{"compound": "monoclinic InGaZnO₄", "space_group": "P2/m", "system": "defect pair of a substitutional lithium impurity at the zinc site and hydrogen at an interstitial site (Li_Zn–Hᵢ), cation-ordered structure, total magnetic moment 1 μB for q = +1 and 0 μB for q = 0", "method": "HSE06 + one-dimensional multiphonon theory", "remark": "other routes probably dominate; such values missed their lab check badly, and real capture can be far faster", "direct multiphonon-emission cross section for conduction-band electron capture at 300 K, q = +1 [cm²]": 2e-23, "direct multiphonon-emission cross section for conduction-band electron capture at 450 K, q = +1 [cm²]": 3.3e-22, "electron trapping coefficient at 300 K via direct multiphonon emission, trap charge state +1 prior to capture [cm³/s]": 4.6e-16, "local Arrhenius activation energy of the electron-capture cross-section σn at about 300 K, trap charge +1 before capture [eV]": 0.17}